DFT results

We ran r2SCAN on a (10-10)-oriented surface of calcium gold tin germanide Ca3AuSn3Ge2 [P-62m, #189] (13.0 Å slab) and found that its density of electronic states g(E) within roughly 0.2 eV on either side of the Fermi level is 0.312 states/eV per atom.

We ran HSEsol on a (11-20)-oriented surface of CoPtNi3 intermetallic [R3m, #160] (3.9 Å slab) and found that its density of electronic states g(E) within roughly 0.2 eV on either side of the Fermi level is 0.258 states/eV per atom, its spin polarisation near the Fermi level is -1.11 % and its maximum local spin moment is 2.259 μ_B.

We ran vdW-DF-C09 on a (100)-oriented surface of TiMn2Ga5 intermetallic [I4/mmm, #139] (9.5 Å slab) and found that its density of electronic states g(E) within roughly 0.2 eV on either side of the Fermi level is 0.563 states/eV per atom, its spin polarisation near the Fermi level is -7.75 % and its maximum local spin moment is 3.132 μ_B.

When MgYNi2Ga2 intermetallic [P-3m1, #164] is calculated with PBEsol, the density of electronic states g(E) within roughly 0.2 eV on either side of the Fermi level is 0.608 states/eV per atom.

We ran r2SCAN+SOC on a (110)-oriented surface of La5AgIn4 intermetallic [P4/mmm, #123] (10.4 Å slab) and found that its density of electronic states g(E) within roughly 0.2 eV on either side of the Fermi level is 0.858 states/eV per atom.

We ran PBEsol on a (001) film of SrMg2Ag (about 13 Å thick, with Li for the outermost Mg) (remark: doubtful) and found that its density of electronic states g(E) within roughly 0.2 eV on either side of the Fermi level is 0.640 states/eV per atom.

When the (100) surface of MgGa2Al2 [I4/mmm] (4.1 Å film) is calculated with HISS (remark: doubtful), the density of electronic states g(E) within roughly 0.2 eV on either side of the Fermi level is 0.274 states/eV per atom.

When the (11-20) surface of LaAg2Zn [R-3m] (4.6 Å film) is calculated with rev-vdW-DF2, the density of electronic states g(E) within roughly 0.2 eV on either side of the Fermi level is 0.968 states/eV per atom.

When a sheet of platinum tin vanadium selenide PtSnV2Se8 [C2/m, #12] (N = 2 layers) is calculated with r2SCAN+D3(BJ) (remark: doubtful: the cells may differ in a second way, such as a distortion that only some of them made, so their differences needn't come from the stated change), the density of electronic states g(E) within roughly 0.2 eV on either side of the Fermi level is 0.388 states/eV per atom, the spin polarisation near the Fermi level is 83.80 % and the maximum local spin moment is 1.355 μ_B.

When a (110)-oriented surface of HfTiCu intermetallic [P4/nmm, #129] (8.6 Å slab) is calculated with r2SCAN, the density of electronic states g(E) within roughly 0.2 eV on either side of the Fermi level is 1.142 states/eV per atom.

When a (10-11)-oriented surface of Ag5Cu4 intermetallic [P-3m1, #164] (9.5 Å slab) is calculated with HSE06, the density of electronic states g(E) within roughly 0.2 eV on either side of the Fermi level is 0.241 states/eV per atom.

When In3Sn [Pm-3m] is calculated with r2SCAN+SOC (remark: doubtful), the density of electronic states g(E) within roughly 0.2 eV on either side of the Fermi level is 0.377 states/eV per atom and the mean carrier speed at the Fermi energy is 12.02 10⁵ m/s.

When the (110) surface of Sc5RhAu4 [P4/mmm] (9.4 Å film) is calculated with r2SCAN (remark: doubtful), the density of electronic states g(E) within roughly 0.2 eV on either side of the Fermi level is 0.714 states/eV per atom.

When the (100) surface of TaRh2Al [I4/mmm] (6.1 Å film) is calculated with HSE06, the density of electronic states g(E) within roughly 0.2 eV on either side of the Fermi level is 0.508 states/eV per atom.

When a (100) film of Sc2Au2Zn3 intermetallic (about 9 Å thick, orientation given in the ordered crystal's axes, with copper in place of the outermost gold) is calculated with vdW-DF-C09, the density of electronic states g(E) within roughly 0.2 eV on either side of the Fermi level is 0.723 states/eV per atom.

When the (10-11) surface of HfFe6Sn6 [P6/mmm] (4.1 Å film) is calculated with PBEsol (remark: not the ground state), the density of electronic states g(E) within roughly 0.2 eV on either side of the Fermi level is 0.868 states/eV per atom, the spin polarisation near the Fermi level is -7.04 % and the maximum local spin moment is 2.508 μ_B.

When a (110)-oriented surface of Zr4Co intermetallic [Ibam, #72] (10.9 Å slab) is calculated with HSE06, the density of electronic states g(E) within roughly 0.2 eV on either side of the Fermi level is 0.692 states/eV per atom.

We ran PBEsol on the (100) surface of Ta6VFe [I4/mmm] (6.7 Å film) (remark: doubtful) and found that its density of electronic states g(E) within roughly 0.2 eV on either side of the Fermi level is 1.237 states/eV per atom.

When a (001)-oriented surface of IrCu intermetallic [P4/nmm, #129] (14.0 Å slab) is calculated with HSE06, the density of electronic states g(E) within roughly 0.2 eV on either side of the Fermi level is 0.798 states/eV per atom.

We ran r2SCAN+rVV10+SOC on a (0001)-oriented surface of titanium bismuth nitride Ti6Bi2N [P-3m1, #164] (4.8 Å slab) and found that its density of electronic states g(E) within roughly 0.2 eV on either side of the Fermi level is 1.297 states/eV per atom.

When a (100)-oriented surface of barium iridium nickel silicide BaIrNiSi2 [I-4m2, #119] (6.0 Å slab) is calculated with r2SCAN, the density of electronic states g(E) within roughly 0.2 eV on either side of the Fermi level is 0.493 states/eV per atom.

When a (010)-oriented surface of lanthanum copper oxide La2Cu2O5 [Pbam, #55] (15.6 Å slab) is calculated with r2SCAN+D3(BJ), the density of electronic states g(E) within roughly 0.2 eV on either side of the Fermi level is 0.299 states/eV per atom.

When a (101) film of Sc2ZrGa2 intermetallic (~12 Å thick, indexed on the ordered crystal's axes) is calculated with HISS, the density of electronic states g(E) within roughly 0.2 eV on either side of the Fermi level is 0.667 states/eV per atom.

When the (101) surface of SrRhGa [P4/nmm] (7.5 Å film) is calculated with PBEsol, the density of electronic states g(E) within roughly 0.2 eV on either side of the Fermi level is 0.725 states/eV per atom.